## Al5Co2 (P63/mmc, no. 194), +3% biaxial strain in the (0001) plane
r²SCAN results
length of lattice vector a: 7.833 Å
lattice constant c: 7.410 Å
theoretical density: 4.264 g/cm^3
mean NN distance: 2.417 Å
shortest Co–neighbor distance in the first coordination shell: 2.366 Å
longest Co bond length in the first coordination shell: 3.011 Å
expt.: unstrained Al5Co2 (Al5Co2 type, P63/mmc): a = 7.671, c = 7.608 Å; unstrained Al5Co2 (P63/mmc): density 4.329 g/cm³ (X-ray)

## antimony selenide (Sb2Se3), freestanding sheet
PBEsol results
length of lattice vector a: 3.971 Å
b-axis lattice constant: 9.944 Å
mean NN distance: 2.692 Å
height difference Δz between the highest and lowest atoms: 6.027 Å
shortest Sb–neighbor distance in the first coordination shell: 2.617 Å
longest Sb bond length in the first coordination shell: 2.986 Å

## KGdC2O6 (C2/c)
PBE+U results
length of lattice vector a: 8.559 Å
b-axis lattice constant: 9.786 Å
lattice constant c: 7.139 Å
interaxial angle β in the conventional cell: 110.6 deg

## BaSrTi2O6 (P4/mmm), -3% uniaxial strain along [001]
PBEsol results
length of lattice vector a: 3.972 Å
lattice constant c: 7.641 Å
theoretical density: 5.740 g/cm^3
mean NN distance: 2.103 Å
shortest Ba–neighbor distance in the first coordination shell: 2.801 Å
longest Ba bond length in the first coordination shell: 2.808 Å

## ordered ZrTa0.5Nb0.5N2 (Pmm2, no. 25), -1% biaxial strain in the (001) plane
r²SCAN results
length of lattice vector a: 3.034 Å
b-axis lattice constant: 5.477 Å
lattice constant c: 5.363 Å
theoretical density: 9.544 g/cm^3
mean NN distance: 2.214 Å
shortest N–neighbor distance in the first coordination shell: 2.198 Å

## Ba2S6TiV (P-3m1, no. 164), -0.75% biaxial strain in the (11-20) plane
LDA results
length of lattice vector a: 6.547 Å
lattice constant c: 5.465 Å
theoretical density: 4.602 g/cm^3
mean NN distance: 2.528 Å
shortest Ti–neighbor distance in the first coordination shell: 2.379 Å
longest Ti bond length in the first coordination shell: 2.385 Å

## BiSbSeTe2 (R3m, no. 160), at 3 GPa
PBE+D3(BJ) results
length of lattice vector a: 4.171 Å
lattice constant c: 28.73 Å
theoretical density: 7.651 g/cm^3
mean NN distance: 2.984 Å
shortest Sb–neighbor distance in the first coordination shell: 2.962 Å
longest Sb bond length in the first coordination shell: 2.962 Å

## ordered Hf0.5Zr0.25Ti0.25O2 (P-42m, no. 111), -3% biaxial strain in the (001) plane
PBE results
length of lattice vector a: 4.926 Å
lattice constant c: 5.236 Å
theoretical density: 8.156 g/cm^3
mean NN distance: 1.976 Å
shortest O–neighbor distance in the first coordination shell: 1.860 Å
longest O bond length in the first coordination shell: 2.191 Å